orthorhombic PtCu5TaTi [Pmm2] (under biaxial strain of -3.6% in the (001) plane, other dimensions fixed) was studied in WC, where its DOS within ~0.2 eV of E_F equals 0.631 states/eV per atom.
Within r2SCAN-L, bcc Li is found to have a DOS within ~0.2 eV of E_F of 0.462 states/eV per atom and an average band velocity magnitude at E_F of 8.414 10⁵ m/s.
Within r²SCAN, MnCrB8 [P2/m] is found to have a DOS within ~0.2 eV of E_F of 0.099 states/eV per atom, a spin polarization near the Fermi level of 14.44 %, a shear modulus (VRH average) of 272.0 GPa, a polycrystalline Young's modulus (Hill) of 616.8 GPa, a maximum site-projected spin moment of 0.761 Bohr magnetons and a VRH Poisson's ratio of 0.134.
trigonal CrTaTi4B4 [P3m1] (same cell size and shape as Ti4TaCrC4) was studied in GAM, where its DOS within ~0.2 eV of E_F equals 0.666 states/eV per atom, its spin polarization near the Fermi level equals 4.61 % and its maximum site-projected spin moment equals 1.466 Bohr magnetons.
Within BEEF-vdW, orthorhombic Hf2TiWMoN5 [Imm2] is found to have a DOS within ~0.2 eV of E_F of 0.369 states/eV per atom.
hexagonal Sn4C2TeSe [P-6m2] was studied in rMS-RPBEl, where its DOS within ~0.2 eV of E_F equals 0.401 states/eV per atom.
Within PBEsol+SOC, Pt2NiCo3 [C2/m] is found to have a DOS within ~0.2 eV of E_F of 1.184 states/eV per atom, a maximum site-projected spin moment of 1.820 Bohr magnetons and a largest magnitude of the atomic orbital moment μ_L of 0.079 Bohr magnetons.
Au4Ag4Ge [I4/mmm] was studied in HSE12s, where its DOS within ~0.2 eV of E_F equals 0.243 states/eV per atom.
cubic In4Pt3Pd [Im-3m] (uniaxial strain ∥ [110]: -0.75%) was studied in r2SCAN+SOC, where its DOS within ~0.2 eV of E_F equals 0.320 states/eV per atom.
orthorhombic HfSe3 [Cmcm] (biaxial ε_∥ = -1%, (010) plane) was studied in rev-vdW-DF2, where its DOS within ~0.2 eV of E_F equals 0.179 states/eV per atom, its E(ε) − E(0) equals 2.011 meV per atom and its avg. in-plane stress (+ = tension) equals -1.139 GPa.
orthorhombic GaZn2Y [Cmcm] was studied in PBEsol, where its DOS within ~0.2 eV of E_F equals 0.299 states/eV per atom.
tetragonal Sn4PdAu [I-4m2] was studied in r²SCAN, where its DOS within ~0.2 eV of E_F equals 0.421 states/eV per atom.
Within r²SCAN, tetragonal WTi8 [I4/mmm] is found to have a DOS within ~0.2 eV of E_F of 1.894 states/eV per atom.
orthorhombic CoRuVSi3 [Pmm2] was studied in rev-vdW-DF2, where its DOS within ~0.2 eV of E_F equals 0.536 states/eV per atom.
tetragonal Sn4Se5 [I4/m] (strained +1.5% in shear between [100] and [001]) was studied in PBEsol, where its DOS within ~0.2 eV of E_F equals 0.497 states/eV per atom, its E(ε) − E(0) equals 0.186 meV per atom and its shearing stress (τ) equals 0.154 GPa.
Within HSE12, NiSe2 [C2/m] is found to have a DOS within ~0.2 eV of E_F of 0.365 states/eV per atom.